We ran r²SCAN+rVV10 on a free-standing (101) slab of polar orthorhombic (Pca21) HfO₂ with 8 cation layers (polar c axis, 36 Å² surface cell with 2 H₂O adsorbed per face and 1 H⁺ moved from the P+ face to the P− face) (remark: not checked against measurements; sensitive to the arrangement of H; the k-mesh can miss a band edge) and found that its χ (bulk CBM, P⁺ surface) is 2.03 eV and its electron affinity E_vac − E_C (bulk E_C, surface with negative bound polarization charge) is 0.57 eV.

We ran one-shot HSE06 on r²SCAN+rVV10 orbitals and geometries on a free-standing (011) slab of polar orthorhombic (Pca21) Hf₀.₅Zr₀.₅O₂ with 6 cation layers (P_s along c, interleaved Hf and Zr atomic layers, each surface carrying 3 H₂O and the positive one donating 1 H⁺ to the negative one, counts per 37 Å² cell) (remark: not checked against measurements; some molecules are loosely bound and turn easily; sensitive to the arrangement of H; the k-mesh can miss a band edge) and found that its χ (bulk CBM, P⁺ surface) is 1.40 eV and its electron affinity E_vac − E_C (bulk E_C, surface with negative bound polarization charge) is 1.69 eV.

When a free-standing (110) film of 6 cation layers cut from tetragonal (P42/nmc) ZrO2 (indexed on a 3.6 × 3.6 × 5.2 Å cell, at -1.5% biaxial strain, bare) is calculated with r²SCAN+rVV10 (remark: not checked against measurements; it may have no barrier to the lower form; only metastable; the k-mesh can miss a band edge), the depth of the bulk conduction band minimum below the mean vacuum level of the two faces is 3.67 eV.